crystal & case & method & remark & slab HOMO energy vs. vacuum before the reaction step [eV] & LUMO level of the slab before the etch step (E$_{vac}$ = 0) [eV] & slab HOMO energy vs. vacuum after reaction, with any gas-phase product removed [eV] & E$_{LUMO}$ of the reacted slab (E$_{vac}$ = 0, any gas product removed) [eV] \\
\hline
amorphous SiO2 with 1.4 free OH per nm² & etch step (*O)2SiF2 + HF(g) + NH3(g) → (*O)SiF3 + *OH + NH3(g) (HF breaking the Si-O back bond, with NH3 as the proton's relay; once the site has reacted with 1 HF), at the Si that starts bonded to F at 1.58, F at 1.58, O at 1.59 and O at 1.60 Å, whose 1.60 Å bond breaks, 1.45 nm² cell & r²SCAN+rVV10 & one patch of a glass that a learned potential made; one site of one small amorphous model; the surface is metastable, as it has a lower form & -8.13 & -2.26 & -8.14 & -2.18 \\